Simulation summary

Task: estimate the DFT (PBEsol) result for Nb3WS6 (space group No. 146).
Answer: formation energy per atom -0.96 eV per atom